First-principles data

Calculations on Cs2CrVS4 (No. 70) with r²SCAN+rVV10 shifted to the HSE06 gap yield a static refractive index n(0) of 2.37, an ε_∞ of 5.63, a refractive index at a wavelength of 589 nm of 2.67, a long-wavelength refractive-index anisotropy of 0.604, an optical anisotropy Δn (589 nm) of 1.518 and a direct-transition absorption onset at α = 1 × 10⁴ cm⁻¹ of 1.28 eV.
With r²SCAN+rVV10, we obtain for Y4CTe3 (Cmmm) a mean Bader atomic volume of yttrium of 16.4 Å^3, a mean Bader atomic volume of carbon of 24.0 Å^3 and a mean Bader atomic volume of tellurium of 39.4 Å^3.
Calculations on Hg3Ta2(SO4)F10 (No. 43) with r²SCAN+rVV10 yield a calculated electronic band gap of 3.0 eV.
With r²SCAN, we obtain for BaNi4Au8 (No. 139) a volume per atom of 17 Å3/atom.